First-principles data

vdW-DF3-opt2 gives CrB [Cmcm] a formation energy of -0.52 eV per atom. When it is measured, the formation enthalpy is -75.4 kJ/mol, or -0.391 eV/atom (orthorhombic). r²SCAN predicts that olivine LiMnPO4 has a formation energy of -2.43 eV per atom.